compound, space group, functional, ΔHf [eV atom⁻¹]
ThAuSi, P6̄m2, r²SCAN, -0.8
Li₈Sb₂O₈(O₂), P1̄, r²SCAN, -1.9
EuRh₂Sn, Cmcm, PBE, -0.5
RbLiOs₂O₆, P6₃/mcm, r²SCAN, -1.4